First-principles data

* SiTi2 (P4/nmm, tetragonal): PBEsol+DMFT maximum long-time d-shell magnetic moment in the paramagnetic phase 0.244 Bohr magnetons, largest instantaneous d-electron local moment 1.660 Bohr magnetons, quasiparticle mass enhancement 1.250
* HfCo2Cu (P4/mmm): PBEsol+DMFT maximum long-time d-shell magnetic moment in the paramagnetic phase 0.339 Bohr magnetons, largest instantaneous d-electron local moment 1.415 Bohr magnetons, quasiparticle mass enhancement 1.628
* Mg4Mn4Si3Ge (I4mm), +1.5% uniaxial strain along [110]: PBEsol+DMFT (remark: not the ground state; doubtful: the result may owe much to the strain of another method's geometry) maximum long-time d-shell magnetic moment in the paramagnetic phase 2.495 Bohr magnetons, largest instantaneous d-electron local moment 2.944 Bohr magnetons
* Sr2Mn3As2O2 (I-4m2): PBEsol+DMFT maximum long-time d-shell magnetic moment in the paramagnetic phase 4.628 Bohr magnetons, largest instantaneous d-electron local moment 4.665 Bohr magnetons
* AlCo2Zr (I4/mmm, tetragonal): PBEsol+DMFT maximum long-time d-shell magnetic moment in the paramagnetic phase 0.407 Bohr magnetons, largest instantaneous d-electron local moment 1.443 Bohr magnetons, quasiparticle mass enhancement 1.785
* hexagonal FeGe (P6/mmm), -1.5% biaxial strain in the (10-10) plane: PBEsol+DMFT maximum long-time d-shell magnetic moment in the paramagnetic phase 1.193 Bohr magnetons, largest instantaneous d-electron local moment 2.005 Bohr magnetons, quasiparticle mass enhancement 2.784
* F6LiRu (P312, trigonal), -1.2% biaxial strain in the (0001) plane: PBEsol+DMFT maximum long-time d-shell magnetic moment in the paramagnetic phase 2.604 Bohr magnetons, largest instantaneous d-electron local moment 2.833 Bohr magnetons
* Ti2AgPtGa2 (P-6m2): PBEsol+DMFT maximum long-time d-shell magnetic moment in the paramagnetic phase 0.310 Bohr magnetons, largest instantaneous d-electron local moment 1.659 Bohr magnetons, quasiparticle mass enhancement 1.269
* F2LiMn3S4 (P-3m1, trigonal): PBEsol+DMFT maximum long-time d-shell magnetic moment in the paramagnetic phase 4.640 Bohr magnetons, largest instantaneous d-electron local moment 4.678 Bohr magnetons
* Co2GaSc3 (P4/mmm, tetragonal), -3.6% uniaxial strain along [001], other dimensions held: PBEsol+DMFT maximum long-time d-shell magnetic moment in the paramagnetic phase 0.330 Bohr magnetons, largest instantaneous d-electron local moment 1.456 Bohr magnetons, quasiparticle mass enhancement 1.516
* W3MoAl2C2 (P3m1): PBEsol+DMFT maximum long-time d-shell magnetic moment in the paramagnetic phase 0.141 Bohr magnetons, largest instantaneous d-electron local moment 1.752 Bohr magnetons, quasiparticle mass enhancement 1.031
* HfZrRuN3 (P3m1): PBEsol+DMFT maximum long-time d-shell magnetic moment in the paramagnetic phase 0.039 Bohr magnetons, largest instantaneous d-electron local moment 1.293 Bohr magnetons, quasiparticle mass enhancement 1.022
* MoPt (Pmma): PBEsol+DMFT maximum long-time d-shell magnetic moment in the paramagnetic phase 0.093 Bohr magnetons, largest instantaneous d-electron local moment 1.757 Bohr magnetons, quasiparticle mass enhancement 1.085
* C4HfNb2Ta (Cmmm, orthorhombic): PBEsol+DMFT maximum long-time d-shell magnetic moment in the paramagnetic phase 0.048 Bohr magnetons, largest instantaneous d-electron local moment 1.652 Bohr magnetons, quasiparticle mass enhancement 1.037
* F6PdSn (R-3m, rhombohedral): PBEsol+DMFT maximum long-time d-shell magnetic moment in the paramagnetic phase 0.016 Bohr magnetons, largest instantaneous d-electron local moment 1.027 Bohr magnetons
* Cd2CuO4Zn (P-42m, tetragonal): PBEsol+DMFT maximum long-time d-shell magnetic moment in the paramagnetic phase 0.953 Bohr magnetons, largest instantaneous d-electron local moment 0.985 Bohr magnetons
* Ni2In2SnSb (P-4m2), on the lattice of Au2In2SnSb: PBEsol+DMFT maximum long-time d-shell magnetic moment in the paramagnetic phase 0.086 Bohr magnetons, largest instantaneous d-electron local moment 0.984 Bohr magnetons, quasiparticle mass enhancement 1.294
* NaNbS3 (R-3): PBEsol+DMFT maximum long-time d-shell magnetic moment in the paramagnetic phase 0.000 Bohr magnetons, largest instantaneous d-electron local moment 1.611 Bohr magnetons
* Co2Sn2Sr (I4/mmm, tetragonal): PBEsol+DMFT maximum long-time d-shell magnetic moment in the paramagnetic phase 0.308 Bohr magnetons, largest instantaneous d-electron local moment 1.439 Bohr magnetons, quasiparticle mass enhancement 1.546
* O3PdSr (P63mc, hexagonal): PBEsol+DMFT maximum long-time d-shell magnetic moment in the paramagnetic phase 0.000 Bohr magnetons, largest instantaneous d-electron local moment 1.106 Bohr magnetons
* N5Nb4 (I4/m, tetragonal), +0.75% uniaxial strain along [100]: PBEsol+DMFT maximum long-time d-shell magnetic moment in the paramagnetic phase 0.061 Bohr magnetons, largest instantaneous d-electron local moment 1.552 Bohr magnetons, quasiparticle mass enhancement 1.071
* AlTi2Zr3 (P4/mmm, tetragonal): PBEsol+DMFT maximum long-time d-shell magnetic moment in the paramagnetic phase 0.247 Bohr magnetons, largest instantaneous d-electron local moment 1.661 Bohr magnetons, quasiparticle mass enhancement 1.124
* NiPdSb (F-43m, cubic), on the lattice of AuNiSb: PBEsol+DMFT maximum long-time d-shell magnetic moment in the paramagnetic phase 0.112 Bohr magnetons, largest instantaneous d-electron local moment 0.987 Bohr magnetons, quasiparticle mass enhancement 1.347
* SrRu2GeAs (I4mm): PBEsol+DMFT maximum long-time d-shell magnetic moment in the paramagnetic phase 0.079 Bohr magnetons, largest instantaneous d-electron local moment 1.438 Bohr magnetons, quasiparticle mass enhancement 1.121